With GGA-PBEsol, we obtain for KTaO$_3$ perovskite ((111)-oriented film, +2% biaxial strain, Cm, a$_{pc}$ ≤ b$_{pc}$ ≤ c$_{pc}$, single-domain, 0 K, clamped) (remark: the same calculation in r2SCAN+rVV10 missed its lab check; functionals disagree on how polar it is; seems to include a switch that may be irreversible; the cell is polar, so this may be a frozen ferroelectric's response; r2SCAN+rVV10 missed a lab check of how strain shifts anatase's soft mode; the soft mode is very sensitive to the pseudopotentials) an out-of-plane ΔP at 1 MV/cm (softer polarity) of 26.71 μC/cm2 and a dielectric energy storage density under 1 MV/cm perpendicular to the film for the softer field sign of 7.46 J/cm³.
With r2SCAN+rVV10 with PBEsol's Born charges and ε∞, we obtain for PbTiO$_3$ perovskite ((110) film at -2% biaxial strain, space group Pm, pseudocubic axes a ≤ b, single domain at 0 K and fixed strain) (remark: this method missed its lab check; the cell is polar, so this may be a frozen ferroelectric's response; r2SCAN+rVV10 missed a lab check of how strain shifts anatase's soft mode) an out-of-plane ΔP at 1 MV/cm (softer polarity) of 6.85 μC/cm2 and a dielectric energy storage density under 1 MV/cm perpendicular to the film for the softer field sign of 3.61 J/cm³.